DFT results

- amorphous In-Ga oxide (In:Ga = 1:5), nearest metal to an H on metal at an O vacancy holding one H (charge -1; with two electrons trapped on metals): r2SCAN ΔSCF (remark: not checked against measurements; a learned potential made the glass; some sites may ionize in a larger cell; some sites include a lasting rearrangement of the glass; most sites are probably less stable than at charge +1) 1σ of the Ga 2p CLS (N = 22 sites with Ga as that atom) 0.36 eV
- gallium zinc oxide (amorphous, 5 Ga per 1 Zn), metal with a share of the trapped electrons at an O vacancy holding one H (charge -1; with two electrons trapped on metals): LAK ΔSCF on r2SCAN geometries (remark: not checked against measurements; a learned potential made the glass; some sites include a lasting rearrangement of the glass) 1σ of the Ga 2p CLS (N = 52 sites with Ga as that atom) 0.24 eV
- amorphous In-Ga-Zn-O (In:Ga:Zn = 1:1:4), nearest metal to an H on metal at an O vacancy holding one H (charge +1): r2SCAN ΔSCF (remark: not checked against measurements; a learned potential made the glass; some sites include a lasting rearrangement of the glass) 1σ of the Ga 2p CLS (N = 8 sites with Ga as that atom) 0.18 eV, 1σ of the Zn 2p CLS (N = 9 sites with Zn as that atom) 0.27 eV
- amorphous In-Ga-Zn-O (In:Ga:Zn = 2:1:1), metal atom (of those within 4 Å) whose 1s level changes most at an O vacancy (charge +2): HSE06 ΔSCF on r2SCAN geometries (remark: not checked against measurements; a learned potential made the glass; most sites include a lasting rearrangement of the glass) 1σ of the Ga 2p CLS (N = 5 sites with Ga as that atom) 0.47 eV